{"formula": "polar orthorhombic (Pca21) HfO2 with Lu on 6.25% of the cation sites and compensating vacancies on 1.56% of the O sites", "case": "stress-free, one quasi-random Hf30Lu2O63 cell", "xc": "r2SCAN+rVV10", "mean Born charge of lutetium [e]": 3.84, "mean Born charge of hafnium [e]": 5.17, "mean Born charge of oxygen [e]": -2.58}
{"formula": "polar Pca2₁ phase of ZrO2 with 6.25 cat.% Lu and compensating vacancies on 1.56% of O sites", "case": "(001) epitaxial film, +2% biaxial strain, alloy modeled by one Zr30Lu2O63 SQS", "xc": "r2SCAN+rVV10", "mean Born charge of lutetium [e]": 3.87, "mean Born charge of zirconium [e]": 5.34, "mean Born charge of oxygen [e]": -2.66}
{"formula": "polar Pca2₁ phase of ZrO2 with 18.8 cat.% Lu and compensating vacancies on 4.69% of O sites", "case": "fully relaxed Zr26Lu6O61 supercell, one special quasi-random structure", "xc": "r2SCAN+rVV10", "remark": "the polar phase is strongly distorted", "mean Born charge of lutetium [e]": 3.88, "mean Born charge of zirconium [e]": 5.29, "mean Born charge of oxygen [e]": -2.64}
{"formula": "tetragonal (P42/nmc) ZrO2 co-doped with 6.25 at.% Lu and 6.25 at.% Ta (cation basis)", "case": "fully relaxed Zr28Lu2Ta2O64 supercell, one special quasi-random structure", "xc": "r2SCAN+rVV10", "mean Born charge of lutetium [e]": 3.98, "mean Born charge of zirconium [e]": 5.45, "mean Born charge of tantalum [e]": 6.20, "mean Born charge of oxygen [e]": -2.70}
{"formula": "tetragonal (P42/nmc) HfO2 co-doped with 12.5 at.% Lu and 12.5 at.% Nb (cation basis)", "case": "fully relaxed Hf24Lu4Nb4O64 supercell, one special quasi-random structure", "xc": "r2SCAN+rVV10", "mean Born charge of lutetium [e]": 3.98, "mean Born charge of hafnium [e]": 5.31, "mean Born charge of niobium [e]": 5.94, "mean Born charge of oxygen [e]": -2.61}
{"formula": "monoclinic (P21/c) Hf0.5Zr0.5O2 with Lu on 3.12% of the cation sites and Ta on 3.12% of the cation sites", "case": "stress-free, one quasi-random Hf15Zr15LuTaO64 cell", "xc": "r2SCAN+rVV10", "mean Born charge of lutetium [e]": 3.86, "mean Born charge of hafnium [e]": 5.19, "mean Born charge of zirconium [e]": 5.26, "mean Born charge of tantalum [e]": 6.23, "mean Born charge of oxygen [e]": -2.61}
{"formula": "tetragonal (P42/nmc) HfO2 with Lu on 3.12% of the cation sites and Nb on 3.12% of the cation sites", "case": "stress-free, one quasi-random Hf30LuNbO64 cell", "xc": "r2SCAN+rVV10", "mean Born charge of lutetium [e]": 3.94, "mean Born charge of hafnium [e]": 5.29, "mean Born charge of niobium [e]": 5.98, "mean Born charge of oxygen [e]": -2.63}
{"formula": "polar Pca2₁ phase of ZrO2 with 12.5 cat.% Lu and compensating vacancies on 3.12% of O sites", "case": "fully relaxed Zr28Lu4O62 supercell, one special quasi-random structure", "xc": "r2SCAN+rVV10", "mean Born charge of lutetium [e]": 3.87, "mean Born charge of zirconium [e]": 5.32, "mean Born charge of oxygen [e]": -2.65}
{"formula": "monoclinic (P21/c) HfO2 with Lu on 12.5% of the cation sites and compensating vacancies on 3.12% of the O sites", "case": "stress-free, one quasi-random Hf28Lu4O62 cell", "xc": "r2SCAN+rVV10", "mean Born charge of lutetium [e]": 3.79, "mean Born charge of hafnium [e]": 5.06, "mean Born charge of oxygen [e]": -2.53}
{"formula": "polar Pca2₁ phase of Hf0.5Zr0.5O2 with 18.8 cat.% Lu and compensating vacancies on 4.69% of O sites", "case": "fully relaxed Hf13Zr13Lu6O61 supercell, one special quasi-random structure", "xc": "r2SCAN+rVV10", "remark": "the polar phase is strongly distorted", "mean Born charge of lutetium [e]": 3.87, "mean Born charge of hafnium [e]": 5.13, "mean Born charge of zirconium [e]": 5.23, "mean Born charge of oxygen [e]": -2.59}
{"formula": "polar orthorhombic (Pca21) HfO2 with Lu on 6.25% of the cation sites and Ta on 6.25% of the cation sites", "case": "fully relaxed Hf28Lu2Ta2O64 supercell, one special quasi-random structure", "xc": "r2SCAN+rVV10", "mean Born charge of lutetium [e]": 3.90, "mean Born charge of hafnium [e]": 5.22, "mean Born charge of tantalum [e]": 6.19, "mean Born charge of oxygen [e]": -2.60}